Calculated properties

Task: estimate the r2SCAN+rVV10 result for InS in R3m, #160 (600 K).
Answer: median v_g of heat-carrying phonons along the κ_max direction 1.6 km/s and median τ_ph (heat carriers, highest-κ direction) 15 ps

Task: estimate the r2SCAN meta-GGA result for orthorhombic As2O5 (600 K).
Answer: median v_g of heat-carrying phonons along the κ_max direction 2.5 km/s and median τ_ph (heat carriers, highest-κ direction) 2.5 ps

Task: estimate the r2SCAN meta-GGA result for Sr3Pt2O6 in C2/c, #15 (600 K).
Answer: median heat-carrier speed in the least thermally conductive direction 1.7 km/s and median τ of heat-carrying phonons along the direction of lowest κ 6.2 ps

Q: What does r2SCAN meta-GGA give for VO2F in Cc (at 600 K)?
A: The median v_g of heat-carrying phonons along the κ_max direction is 3.1 km/s and the median τ_ph (heat carriers, highest-κ direction) is 0.65 ps.